Computed values

Task: estimate the DFT (r2SCAN) result for HoMn2Si2 [I4/mmm].
Answer: heat of formation -0.6 eV atom⁻¹

Task: estimate the DFT (r2SCAN) result for LaGaGe [I4₁md, No. 109].
Answer: heat of formation -0.8 eV atom⁻¹

Task: estimate the DFT (r2SCAN) result for ScCo₅Al₄ [P4/mmm, No. 123].
Answer: heat of formation -0.4 eV atom⁻¹

Q: What does DFT (r2SCAN) give for La₆Ag₅Sb [Immm, No. 71]?
A: The heat of formation is -0.4 eV atom⁻¹.

Task: estimate the r²SCAN+U result for Ba₄Cu₆F₁₉ [I23, No. 197].
Answer: heat of formation -2.8 eV atom⁻¹

Task: estimate the DFT (r2SCAN) result for cadmium metaphosphate [P2₁2₁2₁, No. 19].
Answer: heat of formation -2.2 eV atom⁻¹

Q: What does DFT (r2SCAN) give for AmB₄O₈ [C2/c, No. 15]?
A: The heat of formation is -2.7 eV atom⁻¹.

Task: estimate the r²SCAN+U result for MnGeTeO₆ [P312, No. 149].
Answer: heat of formation -1.7 eV atom⁻¹

Task: estimate the DFT (r2SCAN) result for Pd₁₂Pt₃Au [P4/mmm, No. 123].
Answer: heat of formation 0.0 eV atom⁻¹

Q: What does DFT (r2SCAN) give for BeAlH₅ [P2₁, No. 4]?
A: The heat of formation is -0.1 eV atom⁻¹.

Q: What does DFT (r2SCAN) give for BaPd2Cu3 [P6/mmm]?
A: The heat of formation is -0.2 eV atom⁻¹.

Task: estimate the DFT (r2SCAN) result for La₄Ti₂O₄Se₅ [Cmc2₁, No. 36].
Answer: heat of formation -2.8 eV atom⁻¹

Task: estimate the r²SCAN+rVV10 result for SrGe₂As₂ [R3̄m, No. 166].
Answer: heat of formation -0.5 eV atom⁻¹

Q: What does r²SCAN+U give for Rb₂AcPuO₆ [Fm3̄m, No. 225]?
A: The heat of formation is -2.7 eV atom⁻¹.

Q: What does DFT (r2SCAN) give for TbPd₂Si [Pnma, No. 62]?
A: The heat of formation is -1.0 eV atom⁻¹.

Task: estimate the r²SCAN+rVV10 result for LiTl₂AsI₆ [R3, No. 146].
Answer: heat of formation -0.6 eV atom⁻¹

Task: estimate the r²SCAN+U result for K₄MnMo₄O₁₅ [P3̄, No. 147].
Answer: heat of formation -2.1 eV atom⁻¹

Task: estimate the DFT (r2SCAN) result for BaSr2CaAg [P4/mmm].
Answer: heat of formation -0.1 eV atom⁻¹

Q: What does DFT (r2SCAN) give for Ti6Si2P [P-62m]?
A: The heat of formation is -0.9 eV atom⁻¹.

Q: What does r²SCAN+rVV10 give for C5H18B9N [P-1]?
A: The heat of formation is -0.1 eV atom⁻¹.

Task: estimate the DFT (r2SCAN) result for Sr2Au2Al [C2/m].
Answer: heat of formation -0.7 eV atom⁻¹

Q: What does DFT (r2SCAN) give for NiPtCuZn [F4̄3m, No. 216]?
A: The heat of formation is -0.3 eV atom⁻¹.

Q: What does DFT (r2SCAN) give for Ti₄AuAsN₂ [P6̄m2, No. 187]?
A: The heat of formation is -1.3 eV atom⁻¹.

Q: What does r²SCAN+rVV10 give for AgCdCl6 [P-1]?
A: The heat of formation is -0.8 eV atom⁻¹.

Task: estimate the DFT (r2SCAN) result for Sc₂Pd [P6̄2m, No. 189].
Answer: heat of formation -0.6 eV atom⁻¹

Q: What does r²SCAN+rVV10 give for CeCdI₆ [P3̄1m, No. 162]?
A: The heat of formation is -1.0 eV atom⁻¹.

Task: estimate the DFT (r2SCAN) result for Mg3Zn2Sn [P4/mmm].
Answer: heat of formation -0.1 eV atom⁻¹

Task: estimate the r²SCAN+rVV10 result for HfSeS [P2₁/m, No. 11].
Answer: heat of formation -1.7 eV atom⁻¹

Task: estimate the r²SCAN+U result for Ca₃CuNi₂(PO₄)₄ [C2/c, No. 15].
Answer: heat of formation -2.6 eV atom⁻¹

Q: What does r²SCAN+rVV10 give for EuYCl4 [C2/c]?
A: The heat of formation is -2.6 eV atom⁻¹.

Task: estimate the DFT (r2SCAN) result for Y2Rh3PtSi4 [P-4m2].
Answer: heat of formation -1.1 eV atom⁻¹

Q: What does DFT (r2SCAN) give for Ag₂Sn₃Se₆ [C2/m, No. 12]?
A: The heat of formation is -0.4 eV atom⁻¹.